First-principles data

| formula | space group | method | result |
|---|---|---|---|
| Rh₂Co₈Pt | No. 12 | DFT (r2SCAN) | average bond length from Rh to its 12 closest atoms 2.585 angstrom |
| NiRh7Pd2 | C2 | DFT (r2SCAN) | average bond length from Rh to its 12 closest atoms 2.685 angstrom; average bond length from Ni to its 12 closest atoms 2.665 angstrom |
| Nb₃Co₂Rh | No. 8 | DFT (r2SCAN) | average bond length from Rh to its 12 closest atoms 2.753 angstrom; average bond length from Co to its 12 closest atoms 2.729 angstrom |
| CrRh₃Pt₂ | No. 8 | DFT (PBEsol) | average bond length from Rh to its 12 closest atoms 2.682 angstrom; average bond length from Pt to its 12 closest atoms 2.713 angstrom |
| Ru₄Ir₃RhCo₂ | No. 5 | DFT (PBEsol) | average bond length from Rh to its 12 closest atoms 2.667 angstrom; average bond length from Ir to its 12 closest atoms 2.667 angstrom |
| Sc₃CoRh₂Pt₆ | No. 12 | DFT (PBEsol) | average bond length from Rh to its 12 closest atoms 2.767 angstrom; average bond length from Co to its 12 closest atoms 2.755 angstrom |
| Ag₆Ni₂RhAu₃ | No. 65 | DFT (r2SCAN) | average bond length from Rh to its 12 closest atoms 2.744 angstrom |
| Ru₈CoRhNi₆ | No. 8 | DFT (r2SCAN) | average bond length from Rh to its 12 closest atoms 2.616 angstrom; average bond length from Co to its 12 closest atoms 2.602 angstrom |